First-principles data

Pd2Te (palladium telluride), thin (001)-oriented layer, about 12 Å thick, with Pt for the outermost Pd
functional: DFT-r2SCAN
density of states within about 0.2 eV of the Fermi energy: 0.428 states/eV per atom